crystal & case & functional & remark & result \\
\hline
amorphous Si$_{3}$N$_{4}$ film surface with NH$_{2}$ and NH site densities of 4.3 and 4.3 nm⁻², respectively & reaction N-H* + Hf(NMe2)4 → N-Hf(NMe2)3* + HNMe2 (Hf(NMe2)4 = tetrakis(dimethylamido)hafnium) at a full inhibitor layer of pivalic acid (bound by tBuCOOH + NH2* → C5H9O2* + NH3; 3.4 per nm²), surface cell area 1.16 nm², p = 10 Pa & transition-state theory on r2SCAN+rVV10 & not checked against measurements; from a constrained structure, not a true saddle; its edge-sharing tetrahedra may be unusually reactive; one patch of a glass that a learned potential made; the final products' energy is unknown; the slab has a lower form; with estimated vibrations & log₁₀ of the net reaction rate per surface site (s⁻¹) at 150 °C, side reactions ignored -108.4; log₁₀ of the net reaction rate per surface site (s⁻¹) at 250 °C, side reactions ignored -89.0; log₁₀ of the net reaction rate per surface site (s⁻¹) at 350 °C, side reactions ignored -75.7 \\
amorphous SiO2 with 4.1 OH per nm² & reaction [CH3O3S]* + MoCl5 → Cl* + [CH3O3S]MoCl4 at a full inhibitor layer of methanesulfonic acid (bound by MeSO3H + OH* → CH3SO3* + H2O; 3.4 per nm²), 1.45 nm² cell, gas at 10 Pa & transition-state theory on optB88-vdW//r2SCAN+rVV10 & not checked against measurements; a structure isn't fully relaxed; from a constrained structure, not a true saddle; one patch of a glass that a learned potential made; the slab has a lower form; with estimated vibrations & log₁₀ of the net reaction rate per surface site (s⁻¹) at 250 °C, side reactions ignored -3.8; log₁₀ of the net reaction rate per surface site (s⁻¹) at 400 °C, side reactions ignored -3.1; log₁₀ of the net reaction rate per surface site (s⁻¹) at 550 °C, side reactions ignored -2.6 \\
pristine TiN(100) & reaction Ru(EtCp)(dmpd) → Ru(EtCp)* + dmpd* (Ru(EtCp)(dmpd) = (2,4-dimethylpentadienyl)(ethylcyclopentadienyl)ruthenium) at a full inhibitor layer of butylphosphonic acid (bound by BuPO3H2 → PC4H10O3* + ½ H2; 5.6 per nm²), less one molecule per cell,, surface cell area 1.78 nm², p = 10 Pa & transition-state theory on optB88-vdW//r2SCAN+rVV10 & not checked against measurements; a surface atom is drawn up, over an unknown barrier; from a constrained structure, not a true saddle; its electronic state is in doubt; the final products' energy is unknown; with estimated vibrations & log₁₀ of the net reaction rate per surface site (s⁻¹) at 150 °C, side reactions ignored -85.7; log₁₀ of the net reaction rate per surface site (s⁻¹) at 250 °C, side reactions ignored -69.6; log₁₀ of the net reaction rate per surface site (s⁻¹) at 350 °C, side reactions ignored -58.7 \\
clean Ru(0001) surface & reaction Hf(OtBu)4 → C16H35HfO4* + H* (by C-H scission; Hf(OtBu)4 = tetrakis(tert-butoxo)hafnium) at a full inhibitor layer of trimethoxy(propyl)silane (bound by Si(nPr)(OMe)3 → SiC6H15O3* + ½ H2; 1.9 per nm²), less one molecule per cell,, surface cell area 1.57 nm², p = 10 Pa & transition-state theory on optB88-vdW//r2SCAN+rVV10 & not checked against measurements; assumes that the H is carried off; with estimated vibrations & log₁₀ of the net reaction rate per surface site (s⁻¹) at 150 °C, side reactions ignored 3.8; log₁₀ of the net reaction rate per surface site (s⁻¹) at 250 °C, side reactions ignored 2.5; log₁₀ of the net reaction rate per surface site (s⁻¹) at 350 °C, side reactions ignored 1.2 \\
clean Cu(111) surface & reaction SiMe3(NMe2) → C5H14NSi* + H* (by C-H scission; SiMe3(NMe2) = (dimethylamino)trimethylsilane), surface cell area 0.88 nm², p = 10 Pa & transition-state theory on r2SCAN+rVV10 & this method missed its lab check on sticking probabilities; assumes that the H is carried off & log₁₀ of the net reaction rate per surface site (s⁻¹) at 150 °C, side reactions ignored -0.2; log₁₀ of the net reaction rate per surface site (s⁻¹) at 250 °C, side reactions ignored -0.3; log₁₀ of the net reaction rate per surface site (s⁻¹) at 350 °C, side reactions ignored -0.3; log₁₀ of the net reaction rate per surface site (s⁻¹) at 450 °C, side reactions ignored -0.3 \\
amorphous Ta$_{2}$O$_{5}$ film surface with an areal OH density of 4.7/nm² & reaction O-H* + Ru(EtCp)(NC4H4) → O-Ru(EtCp)* + pyrrole (Ru(EtCp)(NC4H4) = (ethylcyclopentadienyl)(pyrrolyl)ruthenium), surface cell area 1.27 nm², p = 10 Pa & transition-state theory on ωB97M-V//r2SCAN+rVV10 & r2SCAN+rVV10 missed its lab check on sticking probabilities; a lower path may exist; one patch of a glass that a learned potential made; the slab has a lower form & log₁₀ of the net reaction rate per surface site (s⁻¹) at 150 °C, side reactions ignored -6.6; log₁₀ of the net reaction rate per surface site (s⁻¹) at 250 °C, side reactions ignored -2.0; log₁₀ of the net reaction rate per surface site (s⁻¹) at 350 °C, side reactions ignored 0.9; log₁₀ of the net reaction rate per surface site (s⁻¹) at 450 °C, side reactions ignored 1.8 \\
amorphous Al2O3 with 7.2 OH per nm² & reaction Mo(C6H6)2 → Mo(C6H6)* + C6H6 at a full inhibitor layer of acetylacetone (enol) (bound by Hacac + OH* → C5H7O2* + H2O; 3.6 per nm²), less one molecule per cell,, 1.11 nm² cell, gas at 10 Pa & transition-state theory on optB88-vdW//r2SCAN+rVV10 & not checked against measurements; a lower path may exist; a structure isn't fully relaxed; from a constrained structure, not a true saddle; one patch of a glass that a learned potential made; the constraint may raise the top; the slab has a lower form; the true top may be higher; with estimated vibrations & log₁₀ of the net reaction rate per surface site (s⁻¹) at 150 °C, side reactions ignored -18.0; log₁₀ of the net reaction rate per surface site (s⁻¹) at 250 °C, side reactions ignored -14.4; log₁₀ of the net reaction rate per surface site (s⁻¹) at 350 °C, side reactions ignored -11.9 \\
clean Mo(110) surface & reaction [CHO2]* + Mo(CO)6 → [CHO2]Mo(CO)5* + CO at a full inhibitor layer of HCOOH (bound by HCOOH → CHO2* + ½ H2; 7.2 per nm²), less one molecule per cell,, surface cell area 1.54 nm², p = 10 Pa & transition-state theory on r2SCAN+rVV10 & not checked against measurements; with estimated vibrations & log₁₀ of the net reaction rate per surface site (s⁻¹) at 150 °C, side reactions ignored -10.3; log₁₀ of the net reaction rate per surface site (s⁻¹) at 250 °C, side reactions ignored -8.7; log₁₀ of the net reaction rate per surface site (s⁻¹) at 350 °C, side reactions ignored -7.6 \\